We ran HSE06 hybrid DFT on a film with its surfaces parallel to the (001) planes of Ga₄Ir₂Sc₃ (~14 Å thick, indexed on the ordered crystal's axes, outermost Ga replaced by Pb) and found that its DOS within ~0.2 eV of EF is 0.285 states/eV per atom.